First-principles data

[LDA] ZrO2 (zirconium oxide) (Pbcn, #60): average electron effective mass = 1.38 m_e
[PBEsol] CdGa2GeN4 (I-4): average electron effective mass = 0.12 m_e
[PBEsol] ZnSiN2 (R3m): average electron effective mass = 0.22 m_e
[LDA] PbSnBr4 (P2/m, #10), +3.6% shear deformation between [010] and [001]: average electron effective mass = 0.37 m_e
[vdW-DF-C09] NbInC2 (P63mc, #186), +2.4% (11-20) biaxial strain, out-of-plane dimension fixed (remark: doubtful): average electron effective mass = 0.74 m_e
[r²SCAN] SnO2 (stannic oxide) (P3221, #154): average electron effective mass = 0.37 m_e; vs measured: SnO2 (P42/mnm): electron mass 0.3 m_e (density-of-states)
[PBE] Si2N2O (disilicon dinitride oxide) (Cmc21, #36), +1% [100] uniaxial strain: average electron effective mass = 0.45 m_e
[PBEsol] Pb2GaNbO6 (P4/mmm), +0.5% biaxial strain in the (100) plane (remark: doubtful): average electron effective mass = 0.41 m_e
[PBE] RbScO2 (P63/mmc), -1.5% biaxial strain in the (0001) plane: average electron effective mass = 0.65 m_e
[rev-vdW-DF2] α-mercurous molybdate: average electron effective mass = 0.56 m_e
[PBEsol] Cd3Pb2S4Se (Imm2, #44), (001) in-plane biaxial strain of +1.5% (remark: doubtful): average electron effective mass = 0.32 m_e
[LDA] ordered GaP0.4As0.6 (I-4m2, #119): average electron effective mass = 0.07 m_e
[optB86b-vdW] ZnCd2Cl6 (C2/m, #12), (010) in-plane biaxial strain of -0.8%: average electron effective mass = 0.36 m_e
[r²SCAN] silver perrhenate scheelite: average electron effective mass = 1.03 m_e
[LDA] LaZnPO (P4/nmm): average electron effective mass = 0.24 m_e
[PBE] zircon gadolinium vanadate, (110) in-plane biaxial strain of +2%: average electron effective mass = 1.11 m_e
[PBE] wurtzite magnesium telluride, (10-10) in-plane biaxial strain of -3%: average electron effective mass = 0.17 m_e
[PBEsol] Mg7PbSe6Te2 (Amm2), -1.2% uniaxial strain along [001]: average electron effective mass = 0.53 m_e
[RPBE] SnGe2O6 (C222, #21): average electron effective mass = 0.38 m_e
[LDA] HfTiO4 (I41md), +0.75% biaxial strain in the (001) plane: average electron effective mass = 1.12 m_e
[PBEsol] ordered Ge0.25Si0.75O2 (C2/m, #12), (001) in-plane biaxial strain of +0.5%: average electron effective mass = 0.44 m_e
[PBEsol] TiSiC2 (R3m), +1.6% uniaxial strain along [0001], other dimensions held (remark: doubtful): average electron effective mass = 0.80 m_e
[AM05] In2Ga3N5 (R3m) (remark: doubtful: the gap is so narrow that the bands may be inverted): average electron effective mass = 0.06 m_e
[PBE] α-silicon nitride (P31c, #159), (0001) in-plane biaxial strain of +1%: average electron effective mass = 0.72 m_e; vs measured: Si3N4 (amorphous): electron mass 0.5 m_e (film, approximate value)
[PBEsol] Fe2Si3 (P-4c2) (remark: doubtful: the gap is so narrow that the bands may be inverted): average electron effective mass = 2.03 m_e
[PBEsol] ordered CuAl0.5Ga0.5O2 (Imm2, #44), (001) in-plane biaxial strain of -0.5%: average electron effective mass = 0.56 m_e
[LDA] BiSbO4 (bismuth antimonate) (Cmmm, #65), +1.6% (001) biaxial strain, out-of-plane dimension fixed: average electron effective mass = 0.36 m_e
[PBEsol] Zr2SnHfBa4O12 (P4/mmm, #123) (remark: doubtful): average electron effective mass = 0.52 m_e
[LDA] ordered SrHf0.5Ti0.5O3 (P4/mmm, #123), +2% [100] uniaxial strain: average electron effective mass = 0.60 m_e
[PBE] Lu2MgO4 (I4/mmm, #139): average electron effective mass = 0.33 m_e
[RPBE] Li3SbO4 (lithium orthoantimonate) (Pmn21, #31): average electron effective mass = 0.59 m_e
[PBEsol] NaAuRe2O8 (I-4), at 1.5 GPa: average electron effective mass = 0.72 m_e